Simulation summary

When tetragonal ordered Cs1.5Rb0.5S (space group P-4m2, #115) (pressurized to 0.5 GPa) is calculated with HSE06, the theoretical band-gap energy is 2.84 eV.

We ran HSE06 on hexagonal AlB2 (aluminum boride) (space group P6/mmm, #191) (+2.4% uniaxial deformation along [11-20], cell otherwise fixed) and found that its theoretical band-gap energy is 0.00 eV.